formula  symmetry  case  functional  Bader charge on I [e]  volume of the I atom's Bader basin [Å^3]  local magnetic moment on I [μ_B]  Δμ_tot relative to the defect-free crystal [μ_B]
cubic Ni  Fm-3m, No. 225  I hopping between interstitial positions, ferromagnetic, at rest I takes a site of Ni and pushes that atom out, at the highest saddle for diffusion in three dimensions, I next to 8 Ni, host Ni displaced off the lattice sites  RPBE  0.09  16.9  0.01  -4.0